First-principles data

PBEsol run on CuAl2 (space group I4/mcm), antisite disorder, long-range order parameter 0.74, where 1 is ordered and 0 random finished: N(EF) = 0.33 states/(eV atom), energy per atom relative to the perfect crystal = 0.069 eV/atom
r²SCAN on PBEsol geometries run on tetragonal intermetallic Os₂Al₃ (space group I4/mmm), Os lattice sites left vacant at random, concentration 15% on the osmium sublattice, 6.0 per 100 sites overall finished: N(EF) = 0.30 states/(eV atom)
LDA on PBEsol geometries run on orthorhombic nickel monosilicide (NiSi) (space group Pnma), Pt randomly substituted for Ni, concentration 6% on the nickel sublattice, 3.1 per 100 sites overall finished: N(EF) = 0.27 states/(eV atom)
PBEsol run on non-crystalline TaSi₂, generated by melt quenching (remark: a learned potential made the glass) finished: electronic density of states at the Fermi energy = 0.40 states/(eV atom), energy above the P6222 crystal = 0.404 eV/atom
RPBE on rescaled r²SCAN geometries run on cubic cobalt disilicide (CoSi₂) (space group Fm-3m), suspended (110)-oriented film, 1.13 nm in thickness,, 6 layers of atoms, upper face decorated with ordered oxygen adatoms at an areal density of 5 nm⁻² finished: DOS at EF per conductor atom = 0.491 states/(eV atom)
RPBE on rescaled r²SCAN geometries run on cubic tungsten (W) (space group Im-3m), free-standing [100] NW (diameter 0.62 nm), 6-atom repeat unit finished: N(EF) = 1.28 states/(eV atom)
PBEsol on rescaled r²SCAN geometries run on Os (space group P63/mmc), free-standing 1.78 nm thick (11-20) film, 13 atomic layers (remark: the relaxation wasn't fully converged; functionals differ widely on its moments) finished: N(EF) = 0.928 states/(eV atom)
RPBE on rescaled PBEsol geometries run on cubic cobalt aluminide (CoAl) (space group Pm-3m), suspended (110)-oriented film, 0.8 nm in thickness,, 4 layers of atoms, upper face decorated with ordered oxygen adatoms at an areal density of 8.9 nm⁻² finished: DOS at EF per conductor atom = 0.804 states/(eV atom)
PBEsol on rescaled r²SCAN geometries run on Cu (space group Fm-3m), free-standing 0.76 nm thick (110) film, 6 atomic layers, with 5.5 O atoms/nm² adsorbed in an ordered layer on the top face finished: DOS at EF per conductor atom = 0.455 states/(eV atom)
PBEsol on rescaled r²SCAN geometries run on tetragonal niobium phosphide (NbP) (space group I4₁md), suspended (100)-oriented film, 1.17 nm in thickness,, 7-atomic-layer-thick film (remark: functionals differ widely on its moments) finished: N(EF) = 0.368 states/(eV atom)
RPBE on rescaled r²SCAN geometries run on Ir (space group Fm-3m), free-standing 0.77 nm thick (100) film, 4 atomic layers finished: N(EF) = 1.61 states/(eV atom)
r²SCAN on PBEsol geometries run on cubic titanium carbide (TiC) (space group Fm-3m), C lattice sites left vacant at random, concentration 24% on the carbon sublattice, 12.0 per 100 sites overall finished: N(EF) = 0.36 states/(eV atom)